DFT results

formula	space group	system	method	remark	result
(101) surface of α-cristobalite SiO$_2$ with a single-silanol density of 4.9 nm⁻²	-	surface O atom (bonded to Si, and to Ga of the adsorbate; 0.3 Å below the adsorbate-free surface's top heavy atom) beside the adsorbed product of the step O-GaEt2* + H2O → O-GaEt(OH)* + C2H6 (earlier: GaEt3 binds at O-H and loses Et as C2H6), adsorbed at an areal density of 0.61/nm²	r2SCAN on r2SCAN+rVV10 geometries	the product may have lower forms	ground-state QTAIM charge of O -1.49 e; QTAIM charge of O in the presence of the core hole, including the hole's charge -0.83 e
clean TiN(100) slab	-	O atom (bonded to C and Si, and to Ti of the surface) of intact adsorbed SiMe3(OEt), adsorbed at an areal density of 0.86/nm²	r2SCAN on r2SCAN+rVV10 geometries	-	ground-state QTAIM charge of O -1.39 e
zinc-blende indium phosphide	-	O$_{P}$–H$_{i}$ complex, charge +2, atom: O with 1 H at 0.98 Å and 2 In at 2.29 Å, part of the defect	r2SCAN meta-GGA	-	O Bader charge q (ground state) -1.23 e
hydroxylated α-Al2O3(0001), with 15.3 bridging OH per nm²	-	surface O atom (bonded to H and 2 Al, and to Hf of the adsorbate; 0.1 Å above the adsorbate-free surface's top heavy atom; one of 2 alike) beside the adsorbed product of the step O-H* + Hf(OMe)4 → O-Hf(OMe)3* + MeOH, coverage 0.73 per nm²	r2SCAN on r2SCAN+rVV10 geometries	the product may have lower forms	ground-state QTAIM charge of O -1.45 e; QTAIM charge of O in the presence of the core hole, including the hole's charge -0.90 e; range (max − min) of O 1s shifts over like atoms in the initial-state approximation 0.07 eV
bare monoclinic HfO2(-111)	-	O atom (bonded to N, and to Hf of the surface) of intact adsorbed N2O, coverage 0.76 per nm²	r2SCAN on r2SCAN+rVV10 geometries	less sure, as electrons probably drifted into a level that the hole pulls down	QTAIM charge of O in the presence of the core hole, including the hole's charge -0.27 e; adsorbate Bader electron gain in the core-hole state (overstates charge transfer) 0.18
hydroxyl-covered monoclinic ZrO$_2$($\bar{1}$11) with a bridging OH density of 4.5 × 10¹⁴ cm⁻²	-	surface O atom (bonded to Zr, and to Hf of the adsorbate; accepting an H bond from O; 0.3 Å above the adsorbate-free surface's top heavy atom) beside the adsorbed product of the step O-Hf(C5H5)(NMe2)2* + H2O → O-Hf(C5H5)(NMe2)(OH)* + HNMe2 (earlier: HfCp(NMe2)3 binds at O-H and loses NMe2 as HNMe2), adsorbed at an areal density of 0.75/nm²	r2SCAN on r2SCAN+rVV10 geometries	the product may have lower forms	ground-state QTAIM charge of O -1.24 e; QTAIM charge of O in the presence of the core hole, including the hole's charge -0.76 e
uncovered (111) face of rhodium	-	O atom (bonded to C, and to Rh of the surface; one of 3 alike) of intact adsorbed dicobalt hexacarbonyl tert-butylacetylene, adsorbed at an areal density of 1.01/nm²	r2SCAN on r2SCAN+rVV10 geometries	at best metastable, as a reacted form is lower	ground-state QTAIM charge of O -1.11 e; QTAIM charge of O in the presence of the core hole, including the hole's charge -0.75 e; adsorbate Bader electron gain in the core-hole state (overstates charge transfer) 0.90; range (max − min) of O 1s shifts over like atoms in the initial-state approximation 0.32 eV
ordered Hf$_{0.5}$Zr$_{0.5}$O$_2$	Pc, #7	Sc$_{Hf}$ center, polar orthorhombic phase, alternating Hf/Zr (001) layers, charge state -1	r2SCAN meta-GGA	-	average Bader charge of 2 O atoms 2.1 Å from the defect center -1.33 e; average Bader charge of 3 O atoms 2.2 Å from the defect center -1.33 e; average Bader charge of 2 O atoms 2.3 Å from the defect center -1.33 e; QTAIM charge of a single O atom 3.3 Å away from the defect centre -1.32 e; average Bader charge of 3 Zr atoms 3.4 Å from the defect center 2.66 e; QTAIM charge of a single Zr atom 3.5 Å away from the defect centre 2.67 e